r2SCAN predicts that ZrPdAl5 (P4/mmm) has a formation energy per atom of -0.5 eV/atom.

r2SCAN predicts that Zr4GaGe3 (Pm) has a formation energy per atom of -0.9 eV/atom.

r2SCAN gives LiLu2O6Os (P21/c) a formation energy per atom of -2.7 eV/atom.

r2SCAN gives Pd3Sb (I4/mmm) a formation energy per atom of -0.4 eV/atom.

r2SCAN predicts that BaHf(BO3)2 (R-3c) has a formation energy per atom of -3.2 eV/atom.

r2SCAN predicts that P2Pd2U (P-3m1) has a formation energy per atom of -0.9 eV/atom.

r²SCAN+rVV10 predicts that PtSrTe (P63/mmc) has a formation energy per atom of -1.2 eV/atom.

r2SCAN gives Au3LaPd2 (P6/mmm) a formation energy per atom of -0.6 eV/atom.

r2SCAN predicts that Cu7Ge3 (C2/m) has a formation energy per atom of 0.1 eV/atom.

r²SCAN+rVV10 predicts that C4H7ON (P-1) has a formation energy per atom of -0.3 eV/atom.

r2SCAN predicts that AlAuY (P-62m) has a formation energy per atom of -0.9 eV/atom.

r2SCAN gives V6Mo5Al (Immm) a formation energy per atom of -0.2 eV/atom.

r2SCAN gives Pt3Yb5 (P63/mcm) a formation energy per atom of -1.1 eV/atom.

r²SCAN+U predicts that Br9Cd2Cs3Pu (P-3m1) has a formation energy per atom of -1.7 eV/atom.

r2SCAN predicts that Ga2MgMnPt4 (C2/m) has a formation energy per atom of -0.7 eV/atom.

r2SCAN predicts that BaGa2Zn3 (C2/m) has a formation energy per atom of -0.3 eV/atom.